Simulation summary

We ran r²SCAN on the (100) facet of orthorhombic CaSn$_{2}$Te$_{3}$ [#71] (11.2 Å thin film) and found that its electron affinity is 3.71 eV. We ran vdW-DF2 on the (001) surface of LaTaO4 [I41/a] (5.7 Å film) and found that its calculated E$_{g}$^dir is 3.928 eV. We ran PBEsol on orthorhombic BaCuIr$_{4}$Sb$_{3}$Sr [#24] and found that its calculated band-gap energy is 0.00 eV. We ran vdW-DF3-opt1 on hexagonal Al$_{5}$CuY$_{3}$ [#189] and found that its N(E) within ~0.2 eV of E$_{F}$ is 0.428 states/eV per atom. We ran SevenNet-l3i5 (machine-learned potential) on the (010) facet of monoclinic AlBInSb$_{3}$ [#8] (4.2 Å thin film) and found that its E$_{surf}$ is 0.34 J/m². When the (100) surface of CaMgIn [P4/nmm] (4.4 Å film) is calculated with HSE06 (remark: doubtful: it includes the strain energy of another functional's geometry), the E$_{surf}$ is 0.73 J/m². When the (100) facet of tetragonal CaIrRhSn$_{2}$ [#129] (4.4 Å thin film) is calculated with r²SCAN, the work function φ is 3.91 eV. When the (100) facet of tetragonal CoHfSi [#129] (11.1 Å thin film) is calculated with r²SCAN, the average nearest-neighbor distance ⟨d$_{NN}$⟩ is 2.406 angstrom, the slab thickness between the outermost nuclei is 9.514 angstrom and the shortest interatomic contact is 2.243 angstrom. We ran r²SCAN on monoclinic Be$_{2}$Ge$_{4}$MgN$_{8}$Zn [#6] and found that its hole conductivity effective mass (directional harmonic mean) is 0.828 m_e and its BeZnGe$_{2}$N$_{4}$–BeMgGe$_{2}$N$_{4}$ mixing energy (Ama2 endmembers as reference) is 0.121 meV/atom. We ran HISS on cubic PdV$_{2}$ [#227] and found that its N(E) within ~0.4 eV of E$_{F}$ is 0.582 states/eV per atom. When Pd$_{\mathrm{Ni}}$ in orthorhombic Al$_{3}$Cu$_{2}$Ir$_{2}$Ni [#35] (1 out of 4) is calculated with PBEsol, the N(E) within ~0.4 eV of E$_{F}$ is 0.487 states/eV per atom. We ran HSEsol on tetragonal Co$_{2}$CuTa [#123] (remark: doubtful: the average over energy may be far from the value at the Fermi level itself, and can even change the other way) and found that its N(E) within ~0.4 eV of E$_{F}$ is 0.137 states/eV per atom.